Hf3MnIr2 [P4/mmm]; r2SCAN meta-GGA; number of electrons in occupied 5d states per Hf atom: 3.0; EF-referenced center of mass of the occupied Hf 5d partial DOS: -3.21 eV; number of electrons in occupied 3d states per Mn atom: 6.0; EF-referenced center of mass of the occupied Mn 3d partial DOS: -1.49 eV; number of electrons in occupied 5d states per Ir atom: 7.9; EF-referenced center of mass of the occupied Ir 5d partial DOS: -3.72 eV
Sc₂Mn₃Ge [Ama2, no. 40]; r2SCAN meta-GGA; number of electrons in occupied 4p states per Ge atom: 3.6; EF-referenced center of mass of the occupied Ge 4p partial DOS: -3.36 eV
La₂P₃ [R-3m, no. 166]; r2SCAN meta-GGA; number of electrons in occupied 5d states per La atom: 2.0; EF-referenced center of mass of the occupied La 5d partial DOS: -3.12 eV; number of electrons in occupied 4f states per La atom: 0.2; EF-referenced center of mass of the occupied La 4f partial DOS: -1.66 eV; number of electrons in occupied 3p states per P atom: 3.5; EF-referenced center of mass of the occupied P 3p partial DOS: -3.15 eV
YbPdZn [Pnma, no. 62]; r2SCAN meta-GGA; number of electrons in occupied 3d states per Zn atom: 10; EF-referenced center of mass of the occupied Zn 3d partial DOS: -7.39 eV
SrAu2ZnSi [I-4m2]; r2SCAN meta-GGA; number of electrons in occupied 5d states per Au atom: 9.7; EF-referenced center of mass of the occupied Au 5d partial DOS: -5.20 eV; number of electrons in occupied 3d states per Zn atom: 10; EF-referenced center of mass of the occupied Zn 3d partial DOS: -7.78 eV; number of electrons in occupied 3p states per Si atom: 3.5; EF-referenced center of mass of the occupied Si 3p partial DOS: -3.27 eV
Y₂RuPtAl₄ [Amm2, no. 38]; r2SCAN meta-GGA; number of electrons in occupied 3p states per Al atom: 2.2; EF-referenced center of mass of the occupied Al 3p partial DOS: -2.94 eV
La₃PdO₆ [R-3, no. 148]; r2SCAN meta-GGA; number of electrons in occupied 2p states per O atom: 4.8; occupied O 2p band center relative to the valence band maximum: -2.41 eV
Y₂Pt₃AuSn₄ [P-4m2, no. 115]; r2SCAN meta-GGA; number of electrons in occupied 4d states per Y atom: 2.0; EF-referenced center of mass of the occupied Y 4d partial DOS: -2.31 eV; number of electrons in occupied 5d states per Pt atom: 9.1; EF-referenced center of mass of the occupied Pt 5d partial DOS: -3.73 eV; number of electrons in occupied 5d states per Au atom: 9.6; EF-referenced center of mass of the occupied Au 5d partial DOS: -5.28 eV
Y₂AlSi₃ [Fmmm, no. 69]; r2SCAN meta-GGA; number of electrons in occupied 4d states per Y atom: 2.3; EF-referenced center of mass of the occupied Y 4d partial DOS: -2.82 eV; number of electrons in occupied 3p states per Al atom: 2.3; EF-referenced center of mass of the occupied Al 3p partial DOS: -4.04 eV; number of electrons in occupied 3p states per Si atom: 2.9; EF-referenced center of mass of the occupied Si 3p partial DOS: -4.26 eV
Li₂(OH)I [Pnma, no. 62]; r2SCAN meta-GGA; number of electrons in occupied 2p states per O atom: 5.3; occupied O 2p band center relative to the valence band maximum: -2.60 eV; number of electrons in occupied 1s states per H atom: 0.3; occupied H 1s band center relative to the valence band maximum: -5.15 eV; number of electrons in occupied 5p states per I atom: 5.7; occupied I 5p band center relative to the valence band maximum: -0.65 eV
V₅Mn₄Ir [P4/mmm, no. 123]; r2SCAN meta-GGA; number of electrons in occupied 3d states per V atom: 3.9; EF-referenced center of mass of the occupied V 3d partial DOS: -2.09 eV; number of electrons in occupied 3d states per Mn atom: 5.8; EF-referenced center of mass of the occupied Mn 3d partial DOS: -2.57 eV; number of electrons in occupied 5d states per Ir atom: 8.0; EF-referenced center of mass of the occupied Ir 5d partial DOS: -3.99 eV
YIr₄Zn₈ [I4/mmm, no. 139]; r2SCAN meta-GGA; number of electrons in occupied 4d states per Y atom: 2.4; EF-referenced center of mass of the occupied Y 4d partial DOS: -3.10 eV; number of electrons in occupied 5d states per Ir atom: 8.5; EF-referenced center of mass of the occupied Ir 5d partial DOS: -2.78 eV; number of electrons in occupied 3d states per Zn atom: 10; EF-referenced center of mass of the occupied Zn 3d partial DOS: -7.49 eV
IrCuGa [P-6m2, no. 187]; r2SCAN meta-GGA; number of electrons in occupied 5d states per Ir atom: 8.2; EF-referenced center of mass of the occupied Ir 5d partial DOS: -2.77 eV; number of electrons in occupied 3d states per Cu atom: 9.7; EF-referenced center of mass of the occupied Cu 3d partial DOS: -3.26 eV; number of electrons in occupied 4s states per Ga atom: 1.1; EF-referenced center of mass of the occupied Ga 4s partial DOS: -7.92 eV
langasite-type Ba₃Co₃(TeO₆)(PO₄)₂; r2SCAN+U; number of electrons in occupied 5s states per Te atom: 0.7; occupied Te 5s band center relative to the valence band maximum: -9.54 eV; number of electrons in occupied 5p states per Te atom: 1.2; occupied Te 5p band center relative to the valence band maximum: -5.65 eV; number of electrons in occupied 2p states per O atom: 5.2; occupied O 2p band center relative to the valence band maximum: -3.43 eV
PdCu2 [I4/mmm]; r2SCAN meta-GGA; number of electrons in occupied 4d states per Pd atom: 9.5; EF-referenced center of mass of the occupied Pd 4d partial DOS: -2.79 eV; number of electrons in occupied 3d states per Cu atom: 9.8; EF-referenced center of mass of the occupied Cu 3d partial DOS: -2.53 eV
Na3Ba3AsP2 [P-62m]; r2SCAN+rVV10; number of electrons in occupied 5p states per Ba atom: 6.0; occupied Ba 5p band center relative to the valence band maximum: -13.18 eV; number of electrons in occupied 4s states per As atom: 1.8; occupied As 4s band center relative to the valence band maximum: -9.27 eV; number of electrons in occupied 4p states per As atom: 4.8; occupied As 4p band center relative to the valence band maximum: -1.24 eV